At the DD-r2SCANH level, the magnesium copper aluminum sulfide Mg<sub>2</sub>CuAlS<sub>4</sub> (space group I-42m, #121) (in the unit cell of Mg<sub>2</sub>CuAlSe<sub>4</sub>) shows a calculated direct band gap of 3.314 eV.